Calculated properties

When an oxygen interstitial in C40 niobium digermanide is calculated with r2SCAN (remark: in a cell of 18 atoms), the binding energy for single-O insertion is 0.55 eV and the ΔV on adding one O atom is 30.9 Å^3.
When interstitial oxygen in Cs2BaSiO4 (space group C2/m, no. 12) is calculated with LDA, the binding energy for single-O insertion is 0.10 eV, the ΔV on adding one O atom is 11.1 Å^3 and the change in total cell magnetisation on addition of one oxygen atom is 0.00 μ_B.
We ran r2SCAN on an oxygen interstitial in Nb5B6 (space group Cmmm, no. 65) and found that its binding energy for single-O insertion is -0.02 eV and its ΔV on adding one O atom is 9.6 Å^3.
When an oxygen interstitial in Nb3Ni (space group Pm-3n, no. 223) is calculated with r2SCAN (remark: in a cell of 16 atoms), the binding energy for single-O insertion is 2.66 eV and the ΔV on adding one O atom is 8.0 Å^3.
We ran r2SCAN on interstitial oxygen in Ba3ZnO4 (space group P4/mmm, no. 123) and found that its binding energy for single-O insertion is 0.76 eV, its ΔV on adding one O atom is 10.8 Å^3 and its change in total cell magnetisation on addition of one oxygen atom is 0.00 μ_B.
We ran r2SCAN on an oxygen interstitial in A15 Nb3Te (remark: in a cell of 16 atoms) and found that its binding energy for single-O insertion is 2.41 eV and its ΔV on adding one O atom is 12.6 Å^3.
We ran r2SCAN on an oxygen interstitial in Zr5Ge4 (space group P41212, no. 92) and found that its binding energy for single-O insertion is 3.59 eV, its ΔV on adding one O atom is 8.1 Å^3 and its change in total cell magnetisation on addition of one oxygen atom is 0.00 μ_B.
When interstitial oxygen in cesium orthotitanate (Cs4TiO4) (space group P21/c, no. 14) is calculated with r2SCAN, the binding energy for single-O insertion is 0.12 eV, the ΔV on adding one O atom is 10.7 Å^3 and the change in total cell magnetisation on addition of one oxygen atom is 0.00 μ_B.
When interstitial O in Hf2ReIr (space group P4/mmm) is calculated with r2SCAN, the binding energy for single-O insertion is 2.24 eV, the ΔV on adding one O atom is 6.9 Å^3 and the change in total cell magnetisation on addition of one oxygen atom is 0.00 μ_B.
When an oxygen interstitial in Zr3Ga (space group Pm-3n, no. 223) is calculated with r2SCAN, the binding energy for single-O insertion is 4.63 eV, the ΔV on adding one O atom is 12.6 Å^3 and the change in total cell magnetisation on addition of one oxygen atom is -1.65 μ_B.
When interstitial O in BaNi4O8 (space group R-3m) is calculated with r2SCAN+U, the binding energy for single-O insertion is 0.00 eV, the ΔV on adding one O atom is 2.4 Å^3, the change in total cell magnetisation on addition of one oxygen atom is 0.01 μ_B and the unsigned volume change induced by one extra oxygen atom is 2.4 Å^3.
When interstitial oxygen in Ba3Fe2O6 (space group I4/mmm, no. 139) is calculated with r2SCAN+U, the binding energy for single-O insertion is 0.64 eV, the ΔV on adding one O atom is 1.6 Å^3, the change in total cell magnetisation on addition of one oxygen atom is 0.00 μ_B and the unsigned volume change induced by one extra oxygen atom is 1.6 Å^3.